Computed values

compound, symmetry, system, theory, result
Ge2BiSb3Te8, Cm, -, PBEsol, lattice constant a 13.39 Å; lattice constant b 6.021 Å; lattice constant c 12.21 Å; density 6.471 g/cm³; mean distance to the nearest neighbour 2.828 Å; β of the conventional cell 114.8 °
TiWO5, Pm, at 5 GPa, r2SCAN0, computed band gap 3.39 eV
Hf2TiNbN4, R3m, -1% biaxial strain in the (0001) plane, PET-OMAD-S (machine-learned potential), volume 10.5 Å³ per atom
CsCl-type ScMg, -, relaxed from the CsCl structure type, r2SCAN, density of states within about 0.4 eV of the Fermi level 0.975 states/eV per atom
Be2Hf2AlSb, P-6m2, -1.6% biaxial strain in the (0001) plane, rVV10, density of states within about 0.2 eV of the Fermi level 0.136 states/eV per atom
SnSi3S8, Pmmm, -, BLYP, computed band gap 0.00 eV
Ge2Cd2SeTe3, Pmmm, -, r2SCAN, energy of formation -0.22 eV per atom
Cd3SSeTe, Imm2, -, Stillinger-Weber (force field), volume 28.6 Å³ per atom